{"formula": "Cs4AuSb", "sg": "C2/c", "xc": "r2SCAN", "average volume of cesium atoms by Bader partitioning [Å^3]": 44.7, "average volume of gold atoms by Bader partitioning [Å^3]": 41.7, "average volume of antimony atoms by Bader partitioning [Å^3]": 77.5}
{"formula": "Fr2MoBr6", "sg": "Fm-3m, #225", "xc": "r2SCAN+U+rVV10", "average volume of francium atoms by Bader partitioning [Å^3]": 40.3, "average volume of molybdenum atoms by Bader partitioning [Å^3]": 13.7, "average volume of bromine atoms by Bader partitioning [Å^3]": 36.4}
{"formula": "Co3CdN", "sg": "Pm-3m", "xc": "r2SCAN", "average volume of cobalt atoms by Bader partitioning [Å^3]": 10.7, "average volume of cadmium atoms by Bader partitioning [Å^3]": 15.3, "average volume of nitrogen atoms by Bader partitioning [Å^3]": 8.3}
{"formula": "La2CuSbS6", "sg": "P21/c", "xc": "r2SCAN", "average volume of lanthanum atoms by Bader partitioning [Å^3]": 20.7, "average volume of copper atoms by Bader partitioning [Å^3]": 11.5, "average volume of antimony atoms by Bader partitioning [Å^3]": 15.6, "average volume of sulfur atoms by Bader partitioning [Å^3]": 25.5}